Task: estimate the PBEsol result for the (331) surface of CoSi2 (fluorite structure, unreconstructed, terrace ending in a whole Si-Co-Si layer, vicinal to (111), third lowest-energy edge termination in PBEsol at midway chemical potentials, whose least coordinated atom is Co with 4 neighbours, with 1 fewer Si atom per period than the crystal and its terraces would have) (remark: not checked against measurements).
Answer: surface energy γ (chemical potentials midway between the pure elements' limits) 2.48 J/m2

Task: estimate the scalar-relativistic PBE0 result for the cobalt–tantalum neutral-atom pair in isolation (vs. E_cm, classical scattering on the repulsive part of V(r), lowest state found) (remark: not checked against measurements).
Answer: elastic momentum-transfer cross section Q_m at 100 eV 3.86 Å², elastic momentum-transfer cross section Q_m at 300 eV 2.58 Å², elastic momentum-transfer cross section Q_m at 1000 eV 1.53 Å² and elastic momentum-transfer cross section Q_m at 3000 eV 0.859 Å²

Task: estimate the transition-state theory on r²SCAN+rVV10 result for the reaction Ru(EtCp)2 → C14H17Ru* + H* (by C-H scission; Ru(EtCp)2 = bis(ethylcyclopentadienyl)ruthenium) at a full inhibitor layer of acetylacetone (enol) (bound by Hacac → C5H7O2* + ½ H2; 2.7 per nm²), less one molecule per cell, on bare Cu(111) (1.48 nm² cell, gas at 10 Pa) (remark: not checked against measurements; the inhibitors move aside, over an unknown barrier; with estimated vibrations).
Answer: Arrhenius activation energy for reaction from the adsorbed state (250 °C) 1.63 eV, log10 of the first-order pre-exponential factor for reaction of the adsorbed species in s⁻¹ at 250 °C 13.9, log10(k/s⁻¹) from the adsorbed state at 250 °C -1.8, log10 of the rate constant of the reverse reaction in s⁻¹ at 250 °C 8.5 and log10 of the reaction probability per surface collision at 250 °C -11.2

Q: What does optB88-vdW//rev-vdW-DF2 give for Al–ligand bond cleavage in Al(N(CH₃)₂)2* yielding Al(N(CH₃)₂)* and N(CH₃)₂* on the Al/Ni-terminated NiAl(110) slab (remark: the same calculation in rev-vdW-DF2 missed its lab check)?
A: The activation energy (E_a) relative to the adsorbed reactant state is 1.11 eV.

Task: estimate the r2SCAN result for an O atom (bonded to 2 In, 1 Ga and 1 Zn; 3.50 Å from the defect) at an O vacancy (charge +2; the missing O was bonded to 2 Ga and 1 Zn; nearest metals Ga at 1.9 Å, Ga at 2.0 Å, Zn at 2.7 Å, Zn at 2.8 Å and Zn at 3.2 Å) in melt-quenched amorphous InGaZnO₄ (quench rate 3 K/ps) (remark: not checked against measurements; a learned potential made the glass; without the cell's charged background, about 0.2 eV higher per unit of positive charge; with the core hole its sign may differ).
Answer: initial-state O 1s core-level binding energy shift relative to the O average in the defect-free film 0.34 eV and defect-induced initial-state shift in the O 1s binding energy of the same atom -0.14 eV

Task: estimate the HSE06 (partly with r²SCAN force constants) + T-matrix and Boltzmann transport result for V_As in zinc-blende InAs (space group F-43m) (charge state +1, free-carrier scattering neglected, defect concentration 1 × 10²⁰ cm⁻³) (remark: the same calculation in r2SCAN missed its lab check on dopants that give free carriers; the defect's scattering is probably a little low; a lower structure may have been missed; this charge state may not be the stable one).
Answer: mean phonon-defect scattering rate τ⁻¹ at a frequency of 0.5 THz 0.56 ns⁻¹, mean phonon-defect scattering rate τ⁻¹ at a frequency of 1 THz 38 ns⁻¹, mean phonon-defect scattering rate τ⁻¹ at a frequency of 1.5 THz 65 ns⁻¹ and mean phonon-defect scattering rate τ⁻¹ at a frequency of 2 THz 77 ns⁻¹

Task: estimate the PBEsol ΔSCF on r²SCAN+rVV10 geometries result for an N atom (bonded to 2 C and Al; accepting an H bond from N; one of 3 alike) of intact adsorbed Al(NMe2)3 on β-Si₃N₄ (0001) facet functionalized with NH₂ at 6.0/nm² and NH at 6.0/nm² (adsorbate coverage of 0.67 per nm²) (remark: its lab check passed, but had no case like this).
Answer: binding energy E_b of the nitrogen 1s level with respect to the vacuum level of the surface without adsorbates (calibrated to one measured line) 401.38 eV and N 1s BE shift from the substrate signal 0.83 eV

Q: What does r2SCAN give for F-vacancy-assisted migration of F-site Cl in α-CaF₂ (path: the lowest for long-range travel, charge +1) (remark: not checked against measurements)?
A: The lowest principal value of the elastic dipole difference, saddle point minus orientation-averaged ground state (positive = expansive) is -1.0 eV, the intermediate principal component of the activation elastic dipole, saddle point minus orientation-averaged ground state (positive if it expands the crystal) is 1.0 eV and the largest principal value of the saddle-point elastic dipole tensor relative to the orientationally averaged ground-state dipole tensor (positive for lattice expansion) is 6.7 eV.

Task: estimate the r²SCAN on r²SCAN+rVV10 geometries result for a C atom (bonded to H and 2 O) of intact adsorbed HCOOH on non-crystalline HfO₂ carrying 6.7 OH per nm² of surface (adsorbate coverage of 0.84 per nm²) (remark: one small patch, and a learned potential made the glass; at best metastable, as a reacted form is lower).
Answer: Bader charge on C in the ground state 1.70 e

Task: estimate the transition-state theory on rev-vdW-DF2//r²SCAN+rVV10 result for the reaction [C2H3O2]* + Mo(NMe2)4 → NMe2* + [C2H3O2]Mo(NMe2)3 (Mo(NMe2)4 = tetrakis(dimethylamido)molybdenum) at a full inhibitor layer of acetic acid (bound by AcOH + OH* → C2H3O2* + H2O; 3.4 per nm²) on non-crystalline SiO₂ with 4.1 surface OH groups per square nanometer (supercell area 1.45 nm², p_gas = 10 Pa) (remark: not checked against measurements; an unconfirmed saddle; one patch of a glass that a learned potential made; the slab has a lower form; with estimated vibrations).
Answer: Arrhenius activation energy for reaction from the adsorbed state (250 °C) 0.72 eV, log10(k/s⁻¹) from the adsorbed state at 250 °C 6.2, log10 of the rate constant of the reverse reaction in s⁻¹ at 250 °C 4.5 and log10 of the reaction probability per surface collision at 250 °C -10.9

Task: estimate the transition-state theory on r²SCAN-D4//PBE0-D3(BJ) result for the gas-phase reaction B(NEtMe)3 + HF → BF(NEtMe)2 + HNEtMe (remark: not checked against measurements; the barrier from the reactants' complex may be much higher).
Answer: log10(k′/s⁻¹), with k′ the pseudo-first-order rate constant at 100 Pa co-reactant and 200 °C -1.4, log10(k′/s⁻¹), with k′ the pseudo-first-order rate constant at 100 Pa co-reactant and 300 °C -0.7 and log10(k′/s⁻¹), with k′ the pseudo-first-order rate constant at 100 Pa co-reactant and 400 °C -0.2

Q: What does DD-PBE0 give for N on O's site in amorphous In-Ga oxide (In:Ga = 1:2) (at an O site originally bonded to Ga at 1.93 Å, Ga at 1.95 Å, Ga at 1.97 Å, In at 2.15 Å, Fermi level at the conduction band minimum, against ½N2 and ½O2) (remark: a learned potential made the glass; not checked against measurements, and a related check on crystals missed; one site in one model; may include the glass's own relaxation)?
A: The defect formation energy, q = -1 is 3.60 eV.

Q: What does r²SCAN+rVV10 give for one Ag atom on a freestanding ML h-BN membrane with a single N-site vacancy (V_N) (adsorbed from above, 71-atom sheet supercell)?
A: The energy of the highest occupied state referenced to the atom-side vacuum level is -4.53 eV and the E_LUMO − E_vac (atom side) is -2.20 eV.

Task: estimate the r²SCAN + T-matrix and Boltzmann transport result for substitutional B on the Al site (BAl) in AlSb (space group F-43m) (neutral defects at 1e20 cm⁻³) (remark: this method missed its lab check).
Answer: drop in κ_lat at T = 300 K 44 % and 1/κ_defective − 1/κ_pristine at 300 K 13 m K/kW

Task: estimate the detailed balance with unit sticking on r²SCAN+rVV10//rev-vdW-DF2 result for MoOF₃ adsorbed on the Mo(111) surface (remark: the same calculation in rev-vdW-DF2 missed its lab check on binding energies; some starts fell apart, so it may be short-lived).
Answer: common logarithm of the desorption rate coefficient k_des in s⁻¹ at 200 °C -46.3, common logarithm of the desorption rate coefficient k_des in s⁻¹ at 300 °C -34.9 and common logarithm of the desorption rate coefficient k_des in s⁻¹ at 400 °C -26.9

Task: estimate the ωB97M-V/SMD//B3LYP-D4 result for the third intermediate in the aqueous cleavage of the Si-O bond of SiF3-OSi(NH2)3 (a cluster model of silicon oxynitride) by HF (3 further explicit waters, etchant at 1 mol/L, associative path; at this point: adduct).
Answer: Wiberg bond order (WBO) of the silicon–oxygen bond to the leaving group 0.49, charge of the central Si in Knizia's intrinsic atomic orbital scheme 1.96 e and intrinsic atomic orbital (IAO) charge of the departing oxygen -1.00 e

Q: What does DD-RSH-CAM give for substitutional Er on the Mo site (ErMo) in molybdenite (MoS₂) (space group P6₃/mmc) (remark: a charge may not be stable; this method missed its lab check; 4f levels left out)?
A: The E(2−/3−) - E_VBM is 1.44 eV and the E_CBM - E(2−/3−) is 0.03 eV.

Task: estimate the optB88-vdW//rev-vdW-DF2 result for CH₂CH₂CCCHCHC* + O* → CHCH₂CCCHCHC* + OH* on Ir(211) (remark: the same calculation in rev-vdW-DF2 missed its lab check).
Answer: E_act vs. separately adsorbed reactants 1.49 eV

Task: estimate the transition-state theory on optB88-vdW//r²SCAN+rVV10 (no better than guessing on published processes) result for the initial uptake of WF6 with no inhibitor on TiN(111) bearing a full monolayer of O on the next N sites, one third of them capped with H, vs. amorphous SiO₂ at 4.1 OH/nm² (precursor partial pressure 10 Pa) (remark: r2SCAN+rVV10 missed its lab check on sticking probabilities; first steps on ideal surfaces, not a film's selectivity; one patch of a glass that a learned potential made; the slab has a lower form; this approach missed its lab check on selectivity).
Answer: lg of the uptake rate on surface-oxidised TiN relative to that on SiO₂, at 250 °C 3.7, lg of the uptake rate on surface-oxidised TiN relative to that on SiO₂, at 400 °C 3.1 and lg of the uptake rate on surface-oxidised TiN relative to that on SiO₂, at 550 °C 2.8

Q: What does HSE06 give for an O vacancy with added N near the interface of HfO2 on Si(001) (0.3 Å into the amorphous HfO2 from interface 1, the upper (001) face of Si against HfO2) (remark: one site in one model; the defect moves or rebonds away from this site; a nearby site is lower; includes a wider rearrangement of the stack; not checked against measurements)?
A: The energy of passivation with N₂ molecules as the source or sink of atoms (E_F midway between the Si VBM and CBM, negative if exothermic) is -1.85 eV and the reaction energy ΔE of defect + NH₃ → passivated defect + 3/2 H₂ (Fermi level at Si midgap, negative when exothermic) is -0.74 eV.

Task: estimate the ωB97X-D3(BJ) result for gaseous WMe⁻ (quintet, anion of: methyltungsten).
Answer: Hirshfeld charge on W -0.61 e, sum of Hirshfeld atomic charges over the CH3 ligand -0.39 e, spin population (Hirshfeld) of the tungsten atom 3.91 and spin population on the CH₃ ligand from Hirshfeld analysis 0.09

Q: What does RPBE//r²SCAN+rVV10 give for the reaction BH2* → BH* + H* (decomposition of an adsorbed fragment; the group's H moves to a surface Si atom that is three or more bonds from its site, and its B atom bonds to a surface Si atom that is two bonds from its site) at the two atoms of one dimer (Si-BH2 and Si-H) on otherwise clean silicon(001)-2×1, strained by +1.5% in-plane (in-plane supercell area 2.44 nm²) (remark: r2SCAN+rVV10 missed its lab check on barriers; a bare dimer is flat rather than buckled in some state; a spin crossing wasn't calculated; on this stretched face a flat dimer may be lower; other bonds change too; the surface rearranged as it relaxed)?
A: The forward activation energy is 1.94 eV and the activation energy of the reverse reaction is 2.36 eV.

Task: estimate the LAK on r²SCAN geometries result for an O atom (bonded to 2 Ga and 2 Zn at 1.82 to 2.41 Å) in amorphous indium gallium zinc oxide with an atomic ratio of In:Ga:Zn = 1:3:2 (defect-free quenched configuration #2) (remark: such values missed their lab check; a learned potential made the glass).
Answer: oxygen-17 quadrupolar coupling C_Q -3.75 MHz

Task: estimate the r2SCAN result for polar orthorhombic (Pca21) ZrO2 with Si on 6.25% of the cation sites ((001) film at -2% biaxial strain, one quasi-random Zr30Si2O64 cell, uniform polarization reversal with oxygen crossing the cation planes, through Pbcm) (remark: the same calculation in r2SCAN+rVV10 missed its lab check; real films switch at far lower fields).
Answer: intrinsic coercive field from the maximum slope of the switching path, forward 30.2 MV/cm and intrinsic coercive field for backward switching, from the steepest slope of the energy path 15.0 MV/cm

Q: What does r²SCAN+rVV10 give for orthorhombic antipolar Hf₀.₅Zr₀.₅O₂ (space group No. 61, Pbca) containing titanium on 6.25% of its cation sites (+1% biaxial strain relative to the polar phase's (001) plane, lowest-energy orientation for this phase, one Hf₁₅Zr₁₅Ti₂O₆₄ SQS cell)?
A: The volume per cation is 33.24 Å3 and the mean in-plane stress (tensile positive) is 3.8 GPa.

Q: What does r²SCAN+rVV10 give for rock salt AlN (fully relaxed cell)?
A: The effective coordination of Al atoms is 6.0, the average bond distance of Al to its bonded neighbors is 2.017 Å, the effective coordination of N atoms is 6.0 and the average bond distance of N to its bonded neighbors is 2.017 Å.

Task: estimate the rev-vdW-DF2//r²SCAN+rVV10 result for PH₃ on 4H-polytype SiC(0001) whose top Si atoms each carry one H (molecular adsorption, coverage 1.02 nm⁻²) (remark: not checked against measurements).
Answer: adsorption energy E_ads (negative = exothermic) -0.13 eV

Q: What does HSE06 on r²SCAN+rVV10 geometries give for wurtzite GaN doped with 8.33% Gd on the cation sites (Ga₄₄Gd₄N₄₈ SQS (one configuration), (0001) film strained biaxially by +3%, homogeneous +P to -P or reverse switching through the layered hexagonal structure) (remark: 4f levels left out)?
A: The computed band gap (at the transition state) is 2.60 eV.

Task: estimate the transition-state theory on r²SCAN+rVV10 result for the reaction HfCl4 → HfCl3* + Cl* at a full inhibitor layer of butylphosphonic acid (bound by BuPO3H2 → PC4H10O3* + ½ H2; 5.7 per nm²) on clean ruthenium (0001) surface (supercell area 1.57 nm², p_gas = 10 Pa) (remark: not checked against measurements; a higher saddle may lie on the way; an inhibitor lifts off the surface, over an unknown barrier; from a constrained structure, not a true saddle; includes a rearrangement of the surface; the inhibitors move aside, over an unknown barrier; the reference layer relaxed to a lower form; with estimated vibrations).
Answer: log10 of the first-order pre-exponential factor for reaction of the adsorbed species in s⁻¹ at 250 °C 12.0 and log10(k/s⁻¹) from the adsorbed state at 250 °C -11.5

Task: estimate the DD-r²SCAN result for substitutional Fe on the Al site (FeAl) in alpha-Al₂O₃ (M_tot = 5 μ_B at q = 0, M_tot = 4 μ_B at q = -1) (remark: such values missed their lab check).
Answer: vertical transition energy for radiative electron capture, initial charge state 0 3.61 eV, vertical optical transition energy for electron ionization at q = -1 6.03 eV, classical (Franck-Condon) emission energy for radiative hole capture at charge -1 4.12 eV and E_abs for hole photoemission to the valence band from q = 0 (vertical) 6.54 eV

Task: estimate the DD-PBE0 result for F interstitial in amorphous Ga₂O₃ (site occupied as fluoride at defect charge -1, F shared by two Ga cations 2.01 and 2.02 Å away, electron chemical potential at the CBM, ½F₂ reference state) (remark: a learned potential made the glass; not checked against measurements; one site in one model).
Answer: defect formation energy, q = -1 -4.51 eV

Q: What does PBEsol give for YCuAl (space group P-62m) (crystal structure from r2SCAN)?
A: The a-axis ρ₀λ figure of merit in the constant-mean-free-path approximation is 16.8 ×10⁻¹⁶ Ω m², the (ρ₀λ)_c, constant mean free path is 11.6 ×10⁻¹⁶ Ω m² and the ρ·λ (constant-MFP model, with ρ taken as 3/Tr σ) is 14.6 ×10⁻¹⁶ Ω m².